rev-vdW-DF2 run on the reaction Al(CH2CHCH2)(C2H5)2* → Al(CH2CHCH2)(C2H5)* + C2H5* on Al/Co-terminated CoAl(110) (remark: this method missed its lab check; a bond is so stretched that an adsorbate may be little more than its pieces; close to its periodic image, so may depend on the cell's size; the barrier may be far too high, as the path may not begin at the reactant's lowest pose; the path may not begin at the reactant's pose) finished: E_TS − E_IS, with the adsorbed reactant as initial state = 0.34 eV
RPBE//rev-vdW-DF2 run on reaction cyclo[CCHCHCHCHCH]* → CHCHCHCHCHC* on Si-terminated tetragonal MoSi2(112) (remark: the surface itself rearranges; a much lower path may exist) finished: E_TS − E_IS, with the adsorbed reactant as initial state = 2.84 eV
r²SCAN+rVV10//rev-vdW-DF2 run on reaction cyclo[C(CCH2)CCHCHCH]* → cyclo[CCCHCHCH]* + CH2C* on Si-terminated NiSi2(111) (remark: the same calculation in rev-vdW-DF2 missed its lab check) finished: E_TS − E_IS, with the adsorbed reactant as initial state = 1.68 eV
rev-vdW-DF2 run on reaction Ru(acac)(CO)* → Ru(CO)* + acac* on Ru/Si-terminated CsCl-type RuSi(110), acac: acetylacetonate (remark: this method missed its lab check) finished: E_TS − E_IS, with the adsorbed reactant as initial state = 1.19 eV
rev-vdW-DF2 run on breakdown of Ti(NH3)F3 already adsorbed on N/Ti-terminated TiN(100) into TiF3* and NH3* (remark: this method missed its lab check) finished: E_TS − E_IS, with the adsorbed reactant as initial state = 0.87 eV
rev-vdW-DF2 run on loss of one I atom from adsorbed MoOI3 to the Mo(110) surface, leaving MoOI2* and I*, at an oxygen precoverage of 8.0 atoms per nm², supercell area of 1.12 nm² (remark: this method missed its lab check on clean surfaces' barriers; the layer rearranges into a higher form than its reference, and a lower one may exist; the barrier may be too high, as the path starts above the reactants' lowest state; the saddle has no imaginary mode on a rigid slab) finished: E_TS − E_IS, with the adsorbed reactant as initial state = 0.59 eV, E_a,rev (from separately adsorbed products) = 0.82 eV
r²SCAN+rVV10//rev-vdW-DF2 run on reaction (Cp)* → CHCHCHCHCH* on Al/Rh-terminated RhAl(110) (remark: the same calculation in rev-vdW-DF2 missed its lab check) finished: E_TS − E_IS, with the adsorbed reactant as initial state = 1.71 eV
optB88-vdW//rev-vdW-DF2 run on SiF2_ads → SiF_ads + F_ads on silicon-terminated TiSi2(111) with the C54 structure (remark: the same calculation in rev-vdW-DF2 missed its lab check; the surface itself rearranges) finished: E_TS − E_IS, with the adsorbed reactant as initial state = 0.92 eV, saddle-point energy with respect to the gaseous reactant = -0.69 eV
r²SCAN+rVV10//rev-vdW-DF2 run on the reaction C2* → 2 C* on Co/Si-terminated CoSi(100) precovered with 15.4 Si per nm², 1.17 nm² cell (remark: the same calculation in rev-vdW-DF2 missed its lab check on clean surfaces' barriers; the surface itself rearranges; the layer rearranges into a higher form than its reference, and a lower one may exist; the slab's lower magnetic state isn't used) finished: E_TS − E_IS, with the adsorbed reactant as initial state = 1.34 eV, E_a,rev (from separately adsorbed products) = 2.15 eV, transition-state energy relative to that on the clean surface, both referenced to the gas phase = -1.25 eV
optB88-vdW//rev-vdW-DF2 run on CH2NH(a) → CH2(a) + NH(a) on the cobalt (0001) surface (remark: the same calculation in rev-vdW-DF2 missed its lab check) finished: E_TS − E_IS, with the adsorbed reactant as initial state = 0.85 eV, saddle-point energy with respect to the gaseous reactant = -0.56 eV
r²SCAN+rVV10//rev-vdW-DF2 run on the reaction CH* → C* + H* on Ir(111) (remark: the same calculation in rev-vdW-DF2 missed its lab check) finished: E_TS − E_IS, with the adsorbed reactant as initial state = 1.05 eV
r²SCAN+rVV10//rev-vdW-DF2 run on NHNH(ads) → 2 NH(ads) on Rh(211) (remark: the same calculation in rev-vdW-DF2 missed its lab check; the slab's lower magnetic state isn't used) finished: E_TS − E_IS, with the adsorbed reactant as initial state = 0.83 eV, saddle-point energy with respect to the gaseous reactant = -2.19 eV
RPBE//rev-vdW-DF2 run on the reaction SiH2F* → SiHF* + H* on Si/Ti-terminated Ti5Si3(0001) (remark: the program warned about an electronic state) finished: E_TS − E_IS, with the adsorbed reactant as initial state = 0.75 eV
RPBE//rev-vdW-DF2 run on bond scission in Ta(CH3O)(NH3)* to give Ta(NH3)* and CH3O* on the N-terminated ε-TaN(10-11) slab finished: E_TS − E_IS, with the adsorbed reactant as initial state = 1.44 eV
r²SCAN+rVV10//rev-vdW-DF2 run on the reaction CH3CH(CH3)NH* → CH3CH(CH3)N* + H* on Al-terminated θ-CuAl2(001) (remark: the same calculation in rev-vdW-DF2 missed its lab check) finished: E_TS − E_IS, with the adsorbed reactant as initial state = 1.39 eV
rev-vdW-DF2 run on BBB* -> B2* + B* on RhSi(011) with the MnP structure, Si-terminated, in the b < a < c setting (remark: this method missed its lab check) finished: E_TS − E_IS, with the adsorbed reactant as initial state = 0.92 eV